r2SCAN+rVV10 run on rocksalt-structured GaN with 12.5% of its cation sites taken by Be and 12.5% by Ge, fully relaxed Ga36Be6Ge6N48 supercell, one special quasi-random structure finished: mean net Bader charge of Ga = 1.76 e, mean net Bader charge of Ge = 2.13 e, mean net Bader charge of Be = 1.73 e, mean net Bader charge of N = -1.80 e
r2SCAN+rVV10 run on zinc blende GaN with Mg on 4.17% of the cation sites and Ge on 4.17% of the cation sites, stress-free, one quasi-random Ga44Mg2Ge2N48 cell finished: mean net Bader charge of Ga = 1.65 e, mean net Bader charge of Ge = 2.06 e, mean net Bader charge of Mg = 1.69 e, mean net Bader charge of N = -1.67 e
r2SCAN+rVV10 run on rocksalt-structured GaN with 25% of its cation sites taken by Mg and 8.33% by Mo, fully relaxed Ga32Mg12Mo4N48 supercell, one special quasi-random structure finished: mean net Bader charge of Ga = 1.73 e, mean net Bader charge of Mg = 1.72 e, mean net Bader charge of Mo = 2.32 e, mean net Bader charge of N = -1.77 e
r2SCAN+rVV10 run on Be+Hf co-substituted GaN in the zinc blende structure (cation site fractions: Be 25%, Hf 25%), fully relaxed Ga24Be12Hf12N48 supercell, one special quasi-random structure finished: mean net Bader charge of Ga = 1.60 e, mean net Bader charge of Hf = 2.30 e, mean net Bader charge of Be = 1.73 e, mean net Bader charge of N = -1.81 e